Calculated properties

Lu2Ni12P7 (P-6), r2SCAN structure
functional: DFT (r2SCAN)
ballistic conductance per area (across the (0001) plane): 0.419 ×10¹⁵ S/m²
ballistic conductance per area (across the (10-10) plane): 0.164 ×10¹⁵ S/m²
ballistic conductance per area (across the (11-20) plane): 0.165 ×10¹⁵ S/m²
ballistic conductance per area (across the (10-11) plane): 0.387 ×10¹⁵ S/m²

Cd2 La1 Pd1 (Cmcm, no. 63), crystal structure from r2SCAN, cell edges a, c, b in order of increasing length
functional: hybrid DFT (HSE06)
ballistic conductance per area (across the (001) plane): 0.307 ×10¹⁵ S/m²
ballistic conductance per area (across the (100) plane): 0.445 ×10¹⁵ S/m²
ballistic conductance per area (across the (010) plane): 0.209 ×10¹⁵ S/m²
ballistic conductance per area (across the (110) plane): 0.423 ×10¹⁵ S/m²
ballistic conductance per area (across the (101) plane): 0.424 ×10¹⁵ S/m²
ballistic conductance per area (across the (011) plane): 0.282 ×10¹⁵ S/m²

NbZn2 Laves phase, cell and coordinates from the r²SCAN meta-GGA
functional: DFT-PBEsol
ballistic conductance per area (across the (0001) plane): 0.233 ×10¹⁵ S/m²
ballistic conductance per area (across the (10-10) plane): 0.227 ×10¹⁵ S/m²
ballistic conductance per area (across the (11-20) plane): 0.232 ×10¹⁵ S/m²
ballistic conductance per area (across the (10-11) plane): 0.228 ×10¹⁵ S/m²

I1 La2 Ni2 (P-6m2, no. 187), cell and coordinates from the r²SCAN meta-GGA
functional: r2SCAN with spin–orbit coupling
remark: without dispersion, so weakly bound layers or chains may lie too far apart
ballistic conductance per area (across the (0001) plane): 0.155 ×10¹⁵ S/m²
ballistic conductance per area (across the (10-10) plane): 0.370 ×10¹⁵ S/m²
ballistic conductance per area (across the (11-20) plane): 0.361 ×10¹⁵ S/m²
ballistic conductance per area (across the (10-11) plane): 0.355 ×10¹⁵ S/m²

SrPtSn (Pnma), r2SCAN structure, axes b < a < c
functional: r2SCAN with spin–orbit coupling
ballistic conductance per area (across the (001) plane): 0.286 ×10¹⁵ S/m²
ballistic conductance per area (across the (100) plane): 0.241 ×10¹⁵ S/m²
ballistic conductance per area (across the (010) plane): 0.341 ×10¹⁵ S/m²
ballistic conductance per area (across the (110) plane): 0.319 ×10¹⁵ S/m²
ballistic conductance per area (across the (101) plane): 0.278 ×10¹⁵ S/m²
ballistic conductance per area (across the (011) plane): 0.341 ×10¹⁵ S/m²

B2 Co1 Mo2 (Immm, no. 71)
functional: TASK
remark: not checked against measurements
ballistic conductance per area (across the (111) plane): 0.730 ×10¹⁵ S/m²
ballistic conductance per area (mean over all planes): 0.711 ×10¹⁵ S/m²

Pt11 Zr9 (I4/m, no. 87), cell and coordinates from the r²SCAN meta-GGA
functional: LAK
ballistic conductance per area (across the (001) plane): 0.355 ×10¹⁵ S/m²
ballistic conductance per area (across the (100) plane): 0.301 ×10¹⁵ S/m²
ballistic conductance per area (across the (110) plane): 0.296 ×10¹⁵ S/m²
ballistic conductance per area (across the (101) plane): 0.339 ×10¹⁵ S/m²
ballistic conductance per area (across the (111) plane): 0.330 ×10¹⁵ S/m²

PdTe2 (P-3m1), r2SCAN structure
functional: DFT-PBEsol
remark: without dispersion, so weakly bound layers or chains may lie too far apart
ballistic conductance per area (across the (0001) plane): 0.525 ×10¹⁵ S/m²
ballistic conductance per area (across the (10-10) plane): 0.567 ×10¹⁵ S/m²
ballistic conductance per area (across the (11-20) plane): 0.571 ×10¹⁵ S/m²
ballistic conductance per area (across the (10-11) plane): 0.552 ×10¹⁵ S/m²

hexagonal Pd2Ge (P-62m, no. 189), cell and coordinates from the r²SCAN meta-GGA
functional: DFT-PBEsol
ballistic conductance per area (across the (0001) plane): 0.521 ×10¹⁵ S/m²
ballistic conductance per area (across the (10-10) plane): 0.387 ×10¹⁵ S/m²
ballistic conductance per area (across the (11-20) plane): 0.389 ×10¹⁵ S/m²
ballistic conductance per area (across the (10-11) plane): 0.478 ×10¹⁵ S/m²

SrGa2 (P6/mmm), r2SCAN structure
functional: LAK
ballistic conductance per area (across the (0001) plane): 0.227 ×10¹⁵ S/m²
ballistic conductance per area (across the (10-10) plane): 0.400 ×10¹⁵ S/m²
ballistic conductance per area (across the (11-20) plane): 0.397 ×10¹⁵ S/m²
ballistic conductance per area (across the (10-11) plane): 0.350 ×10¹⁵ S/m²

Cu2ScAl (Fm-3m)
functional: TASK
remark: not checked against measurements
ballistic conductance per area (across the (001) plane): 0.569 ×10¹⁵ S/m²
ballistic conductance per area (across the (110) plane): 0.594 ×10¹⁵ S/m²
ballistic conductance per area (across the (111) plane): 0.635 ×10¹⁵ S/m²
ballistic conductance per area (mean over all planes): 0.604 ×10¹⁵ S/m²

Ca1 Hg1 Sn1 (P63mc, no. 186), cell and coordinates from the r²SCAN meta-GGA
functional: DFT-PBEsol
ballistic conductance per area (across the (0001) plane): 0.0840 ×10¹⁵ S/m²
ballistic conductance per area (across the (10-10) plane): 0.139 ×10¹⁵ S/m²
ballistic conductance per area (across the (11-20) plane): 0.141 ×10¹⁵ S/m²
ballistic conductance per area (across the (10-11) plane): 0.131 ×10¹⁵ S/m²

B3 V2 (Cmcm, no. 63)
functional: RPBE
remark: not checked against measurements
ballistic conductance per area (across the (001) plane): 0.858 ×10¹⁵ S/m²
ballistic conductance per area (across the (100) plane): 0.732 ×10¹⁵ S/m²
ballistic conductance per area (across the (010) plane): 0.603 ×10¹⁵ S/m²
ballistic conductance per area (across the (110) plane): 0.729 ×10¹⁵ S/m²
ballistic conductance per area (across the (101) plane): 0.761 ×10¹⁵ S/m²
ballistic conductance per area (across the (011) plane): 0.854 ×10¹⁵ S/m²

Ga1 Hf2 Sb3 (P-4m2, no. 115), cell and coordinates from the r²SCAN meta-GGA
functional: hybrid DFT (HSE06)
ballistic conductance per area (across the (001) plane): 0.165 ×10¹⁵ S/m²
ballistic conductance per area (across the (100) plane): 0.456 ×10¹⁵ S/m²
ballistic conductance per area (across the (110) plane): 0.404 ×10¹⁵ S/m²
ballistic conductance per area (across the (101) plane): 0.420 ×10¹⁵ S/m²
ballistic conductance per area (across the (111) plane): 0.391 ×10¹⁵ S/m²

Al2 Cu1 Ir1 (Cmme, no. 67), crystal structure from r2SCAN, cell edges a, c, b in order of increasing length
functional: hybrid DFT (HSE06)
ballistic conductance per area (across the (111) plane): 0.0834 ×10¹⁵ S/m²

Lu1 Pd2 Si2 (I4/mmm, no. 139)
functional: hybrid DFT (HSE06)
remark: not checked against measurements
ballistic conductance per area (across the (001) plane): 0.831 ×10¹⁵ S/m²
ballistic conductance per area (across the (100) plane): 0.575 ×10¹⁵ S/m²
ballistic conductance per area (across the (110) plane): 0.549 ×10¹⁵ S/m²
ballistic conductance per area (across the (101) plane): 0.630 ×10¹⁵ S/m²
ballistic conductance per area (across the (111) plane): 0.572 ×10¹⁵ S/m²
ballistic conductance per area (mean over all planes): 0.673 ×10¹⁵ S/m²

Ba5Sn3 (I4/mcm), r2SCAN structure
functional: hybrid DFT (HSE06)
remark: its Fermi surface is small, so slight doping could change this greatly
ballistic conductance per area (across the (001) plane): 0.0138 ×10¹⁵ S/m²
ballistic conductance per area (across the (100) plane): 0.0271 ×10¹⁵ S/m²
ballistic conductance per area (across the (110) plane): 0.0281 ×10¹⁵ S/m²
ballistic conductance per area (across the (101) plane): 0.0257 ×10¹⁵ S/m²
ballistic conductance per area (across the (111) plane): 0.0272 ×10¹⁵ S/m²

P1 Pd5 Zn1 (P4/mmm, no. 123)
functional: hybrid DFT (HSE06)
remark: not checked against measurements
ballistic conductance per area (across the (001) plane): 0.512 ×10¹⁵ S/m²
ballistic conductance per area (across the (100) plane): 0.402 ×10¹⁵ S/m²
ballistic conductance per area (across the (110) plane): 0.442 ×10¹⁵ S/m²
ballistic conductance per area (across the (101) plane): 0.465 ×10¹⁵ S/m²
ballistic conductance per area (across the (111) plane): 0.470 ×10¹⁵ S/m²
ballistic conductance per area (mean over all planes): 0.471 ×10¹⁵ S/m²

Ba1 Ru3 Sn6 (Cmcm, no. 63), relaxed using the r2SCAN functional, c the shortest axis and b the longest
functional: hybrid DFT (HSE06)
ballistic conductance per area (across the (111) plane): 0.277 ×10¹⁵ S/m²

P1 Pd5 Sn1 (P4/mmm, no. 123), cell and coordinates from the r²SCAN meta-GGA
functional: DFT (r2SCAN)
ballistic conductance per area (across the (001) plane): 0.537 ×10¹⁵ S/m²
ballistic conductance per area (across the (100) plane): 0.488 ×10¹⁵ S/m²
ballistic conductance per area (across the (110) plane): 0.547 ×10¹⁵ S/m²
ballistic conductance per area (across the (101) plane): 0.517 ×10¹⁵ S/m²
ballistic conductance per area (across the (111) plane): 0.533 ×10¹⁵ S/m²

MgCu2-type Al2Ca, cell and coordinates from the r²SCAN meta-GGA
functional: LAK
ballistic conductance per area (across the (001) plane): 0.649 ×10¹⁵ S/m²
ballistic conductance per area (across the (110) plane): 0.642 ×10¹⁵ S/m²
ballistic conductance per area (across the (111) plane): 0.598 ×10¹⁵ S/m²

Heusler Ni2NbSn, cell and coordinates from the r²SCAN meta-GGA
functional: hybrid DFT (HSE06)
remark: the lattice has imaginary phonons at 295 K in one or more functionals
ballistic conductance per area (across the (001) plane): 0.592 ×10¹⁵ S/m²
ballistic conductance per area (across the (110) plane): 0.603 ×10¹⁵ S/m²
ballistic conductance per area (across the (111) plane): 0.632 ×10¹⁵ S/m²

AuCd-type MoIr, r²SCAN meta-GGA geometry, axes labelled c, a, b from longest to shortest
functional: DFT-PBEsol
ballistic conductance per area (across the (111) plane): 1.14 ×10¹⁵ S/m²

TaReSi (Ima2), r2SCAN structure, axes c < a < b
functional: DFT-PBEsol
ballistic conductance per area (across the (001) plane): 0.128 ×10¹⁵ S/m²
ballistic conductance per area (across the (100) plane): 0.177 ×10¹⁵ S/m²
ballistic conductance per area (across the (010) plane): 0.172 ×10¹⁵ S/m²
ballistic conductance per area (across the (110) plane): 0.178 ×10¹⁵ S/m²
ballistic conductance per area (across the (101) plane): 0.169 ×10¹⁵ S/m²
ballistic conductance per area (across the (011) plane): 0.150 ×10¹⁵ S/m²